Computed values

HSE06-D3(BJ)//r²SCAN+rVV10 with a ωB97M-V cluster correction gives the etch step (*Si)3SiF + MeOH(g) → (*Si)3Si(OCH3) + HF(g) (MeOH replacing F) on (111)-oriented silicon in which every top surface atom carries one F atom (1.15 nm² slab model) (remark: not checked against measurements) an adsorption energy E_ads before reaction (negative = exothermic) of -0.32 eV, a ΔE (separated reactants → separated products) of 0.08 eV, an energy change on forming the adsorbed products from the separated reactants of -0.06 eV and an E_des of the gaseous product of 0.14 eV. HSE06-D3(BJ)//r²SCAN+rVV10 gives the reaction SiH2Cl2(g) → SiHCl2* + H* (dissociative adsorption) at the two atoms of one dimer (bare Ge and bare Ge) on adsorbate-free Ge(001)-(2×1) strained biaxially by −1.5% in the surface plane (lateral cell area of 2.48 nm²) (remark: not checked against measurements) an E_ads before reaction (negative = bound) of -0.59 eV and an energy of the product relative to the separated reactants of -1.80 eV. RPBE//r²SCAN+rVV10 predicts that the reaction BH3 → BH2* + H* (dissociative adsorption) on bare Ir(111) surface (lateral cell area of 1.02 nm²) (remark: not checked against measurements) has an E_ads before reaction (negative = bound) of -1.92 eV. HSE06-D3(BJ)//r²SCAN+rVV10 predicts that the etch step (*Ge)2SiCl2 + HCl(g) → (*Ge)SiCl3 + *GeH (HCl breaking the Si-Ge back bond; once the site has reacted with 1 HCl) on Cl-terminated Si0.5Ge0.5(100)-(2×1) with one Cl per dimer atom (reacting Si: initial d(Si-Cl) = 2.05, 2.07 Å, d(Si-Ge) = 2.40, 2.41 Å, 2.41 Å bond broken, 1.22 nm² supercell) (remark: not checked against measurements; includes the strain of a crowded layer; one random arrangement of the alloy) has an adsorption energy E_ads before reaction (negative = exothermic) of -0.18 eV and a reaction energy ΔE at the best site identified (product minus isolated reactants) of -0.45 eV. ωB97M-V//r²SCAN+rVV10 gives the etch step (*NH)(*O)2SiF + HCl(g) → (*O)2SiClF···*NH2 (HCl adding across the Si-N back bond; NH in place of one of the site's O neighbours) on α-cristobalite SiO2(101) with a single-silanol density of 4.9 × 10^14 cm⁻² (A = 1.63 nm² per surface cell) (remark: not checked against measurements) an E_ads before reaction (negative = bound) of -0.32 eV, an E(product) − E(separated reactants) of 0.34 eV and a ΔE (separated reactants → product, best site) of 0.09 eV. rev-vdW-DF2//r²SCAN+rVV10 predicts that the reaction H(g) + H* → H2(g) (abstraction by a radical) at a surface Si atom on H-covered 4H-SiC(0001) (0.98 nm² cell) (remark: not checked against measurements) has an E_ads before reaction (negative = bound) of -0.07 eV, a ΔE_rxn from the separated reactants to the separated products of -0.87 eV, a pre-desorption reaction energy, from separated reactants to adsorbed products of -0.91 eV and an energy required to desorb the gaseous product of 0.04 eV. r²SCAN+rVV10 predicts that the reaction SiH3CH3(g) → SiH2CH3* + H* (dissociative adsorption) at the two atoms of one dimer (bare Si and bare Si) on clean Si(001)-(2×1) with one subsurface P atom just below the reaction site (lateral cell area of 2.36 nm²) (remark: not checked against measurements) has an E_ads before reaction (negative = bound) of -0.54 eV and an energy of the product relative to the separated reactants of -2.40 eV. rev-vdW-DF2//r²SCAN+rVV10 predicts that the etch step *Ga + *OH + HI(g) → *Ga-I + H2O(g) (HI turning OH into H2O, with its I going to Ga) on amorphous InGaZnO4 (6.9 OH/nm²) (A = 1.16 nm² per surface cell) (remark: not checked against measurements; one patch of a glass that a learned potential made; the surface is metastable, as it has a lower form) has an E_ads before reaction (negative = bound) of -0.38 eV, a ΔE_rxn (separated reactants → separated products) of -0.97 eV, an energy of the adsorbed product state with respect to the separated reactants of -1.61 eV and an E_des(product) of 0.64 eV. r²SCAN+rVV10 gives the reaction SiMe3(NMe2) → SiMe3* + NMe2* (dissociative adsorption) on bare β-Si3N4(0001) surface (lateral cell area of 1.50 nm²) (remark: not checked against measurements) an E_ads before reaction (negative = bound) of -2.44 eV and an energy of the product relative to the separated reactants of -3.38 eV. HSE06-D3(BJ)//r²SCAN+rVV10 gives the reaction (O)2AlEt* + H2O → (O)2Al(OH)* + C2H6 (co-reactant's ligand exchange; following O-H* + AlEt3 → O-AlEt2* + C2H6 and then O-H* + O-AlEt2* → (O)2AlEt* + C2H6; the grafted Al is bonded to one Al, two O and one OH of the surface) on hydroxylated alpha-Al2O3 (0001) surface with 15.3 bridging OH groups per square nanometre (lateral cell area of 1.37 nm²) (remark: not checked against measurements) an E_ads before reaction (negative = bound) of -0.66 eV, a ΔE_rxn from the separated reactants to the separated products of -0.92 eV, an energy of reaction from isolated reactants to isolated products, at the best site identified of -1.35 eV, a pre-desorption reaction energy, from separated reactants to adsorbed products of -1.24 eV and an energy required to desorb the gaseous product of 0.31 eV. r²SCAN+rVV10 gives the ligand transfer F* + SiCl4 → Cl* + SiFCl3, which hands Cl to a top Hf atom (originally bonded to 6 F) on a-HfOF2 (A = 1.39 nm² per surface cell) (remark: not checked against measurements; one site of one small amorphous model) an E_ads before reaction (negative = bound) of -0.71 eV, a ΔE_rxn (separated reactants → separated products) of -0.15 eV, an energy of the adsorbed product state with respect to the separated reactants of -0.54 eV, an E_des(product) of 0.40 eV and a ΔE (separated reactants → separated products, most stable surface structure found) of -0.28 eV. RPBE//r²SCAN+rVV10 predicts that the reaction O-Mg(C5H5)* + H2O → O-Mg(OH)* + CpH (co-reactant's ligand exchange; following O-H* + MgCp2 → O-Mg(C5H5)* + CpH; the grafted Mg is bonded to one O and two OH of the surface) on hydroxylated MgO(111), 13.1 bridging OH/nm² (lateral cell area of 0.91 nm²) (remark: not checked against measurements) has an E_ads before reaction (negative = bound) of -0.21 eV, a ΔE_rxn from the separated reactants to the separated products of -0.08 eV, a pre-desorption reaction energy, from separated reactants to adsorbed products of 0.24 eV and an energy required to desorb the gaseous product of -0.32 eV.